DFT results

Li3PSeS3 (Aem2) was studied in DFT (LDA) (remark: doubtful: it includes the strain energy of another functional's geometry), where its energy per atom referenced to the Cm atomic arrangement equals 0.770 meV/atom.
ordered HgS$_{0.5}$Se$_{0.5}$ (Pmc2$_1$, orthorhombic) was studied in PET-OMat-S (machine-learned potential), where its energy per atom referenced to the Cm atomic arrangement equals -1.970 meV/atom.
Within GFN1-xTB (tight binding), ordered AlP$_{0.5}$As$_{0.5}$ (Pm, monoclinic) is found to have an energy per atom referenced to the Cm atomic arrangement of -0.516 meV/atom.
Within hybrid DFT (HSE06), GaAl$_2$Sb$_3$ (Imm2, orthorhombic) (remark: doubtful: it includes the strain energy of another functional's geometry) is found to have an energy per atom referenced to the Cm atomic arrangement of -0.120 meV/atom.
Within PET-OMAD-S (machine-learned potential), InGaAlSb$_3$ (P1, triclinic) (P1 ordering, 56% unlike pairs) is found to have an energy per atom referenced to the Cm atomic arrangement of 0.163 meV/atom.
Ti2CN (Cmmm) was studied in PET-OMat-S (machine-learned potential), where its energy per atom referenced to the Cm atomic arrangement equals 1.570 meV/atom.
ordered Ga$_{0.5}$Al$_{0.5}$As (Pm, monoclinic) was studied in DFT (LDA) (remark: doubtful: it includes the strain energy of another functional's geometry), where its energy per atom referenced to the Cm atomic arrangement equals 0.420 meV/atom.
ordered ZnS$_{0.5}$Se$_{0.25}$Te$_{0.25}$ (P1, triclinic) (P1 ordering, 50% unlike pairs) was studied in DFT (PBEsol) (remark: doubtful: it includes the strain energy of another functional's geometry), where its energy per atom referenced to the Cm atomic arrangement equals 7.152 meV/atom.
Within MS2, Sn$_2$Sb$_2$Te$_5$ (P-1, triclinic) (P-1 ordering, 50% unlike pairs) (remark: doubtful: it includes the strain energy of another functional's geometry) is found to have an energy per atom referenced to the Cm atomic arrangement of 0.537 meV/atom.
Ga$_3$PAs$_2$ (Cc, monoclinic) was studied in PET-OMat-S (machine-learned potential), where its energy per atom referenced to the Cm atomic arrangement equals -2.826 meV/atom.
Ge$_2$BiSbTe$_5$ (P1, triclinic) (P1 ordering, 33% unlike pairs) was studied in DFT (PBE), where its energy per atom referenced to the Cm atomic arrangement equals 0.480 meV/atom.
Within MACE-MPA-0 (machine-learned potential), GaAl$_2$P$_3$ (Cmc2$_1$, orthorhombic) (Cmc21 ordering, 44% unlike pairs) is found to have an energy per atom referenced to the Cm atomic arrangement of 0.474 meV/atom.
Within MACE-MPA-0+D3(BJ) (machine-learned potential), ordered Cd$_{0.25}$Zn$_{0.75}$O (P1, triclinic) (P1 ordering, 42% unlike pairs) is found to have an energy per atom referenced to the Cm atomic arrangement of 0.000 meV/atom.
Within DFT (r2SCAN), Ga$_3$P$_2$As (Cm, monoclinic) (Imm2 ordered phase) (remark: doubtful: it includes the strain energy of another functional's geometry) is found to have an energy per atom referenced to the Cm atomic arrangement of -1.699 meV/atom.
Within PBEsol+D3(BJ), GeSiN$_2$O (Cc, monoclinic) (remark: doubtful: it includes the strain energy of another functional's geometry) is found to have an energy per atom referenced to the Cm atomic arrangement of 11.68 meV/atom.
ordered GaP$_{0.25}$As$_{0.5}$Sb$_{0.25}$ (P1, triclinic) (P1 ordering, 60% unlike pairs) was studied in PET-OMat-S (machine-learned potential), where its energy per atom referenced to the Cm atomic arrangement equals -0.105 meV/atom.